DFT results

r2SCAN predicts that CsAcO<sub>2</sub> (space group P6<sub>3</sub>/mmc, #194) has a formation energy of -2.73 eV per atom.
r2SCAN predicts that Sr<sub>4</sub>Mg<sub>3</sub>Ag<sub>2</sub> (space group C2/m, #12) has a formation energy of -0.13 eV per atom.
r2SCAN+U+rVV10 predicts that RbCuCl<sub>3</sub> (space group C2/c, #15) has a formation energy of -1.39 eV per atom.
r2SCAN+U predicts that FeAl<sub>2</sub>SnO<sub>6</sub> (space group P1, #1) has a formation energy of -2.51 eV per atom.